* monoclinic AuSbTe (space group C2/c), n-type conduction: HSE06+SOC Seebeck coefficient at 300 K (doping 1e+18 per cm³) -485 μV/K, Seebeck coefficient at 300 K (doping 1e+19 per cm³) -290 μV/K, Seebeck coefficient at 300 K (doping 1e+20 per cm³) -116 μV/K, Seebeck coefficient at 300 K (doping 1e+21 per cm³) -29 μV/K
* C4H8CuN2O6 (space group P21/c): r2SCAN+rVV10 mean phonon frequency (N) 623 cm-1, mean phonon frequency (H) 1678 cm-1, mean phonon frequency (Cu) 204 cm-1, mean phonon frequency (C) 902 cm-1, mean phonon frequency (O) 481 cm-1